First-principles data

Within r²SCAN+rVV10, the reaction O-H* + TiF4 → O-TiF3* + HF (first ligand exchange) on hydroxylated α-Al2O3(0001) surface with 15.3 nm⁻² of bridging OH (1.37 nm² supercell) is found to have a saddle-point distance R(H···F) of the bond formed in the reaction of 1.17 Å, a saddle-point distance R(Ti···O) of the bond formed in the reaction of 2.10 Å, a saddle-point distance R(O···H) of the bond broken in the reaction of 1.16 Å, a saddle-point distance R(Ti···F) of the bond broken in the reaction of 2.21 Å and a lower bound on the magnitude of the unstable-mode frequency at the transition state of 205 cm-1.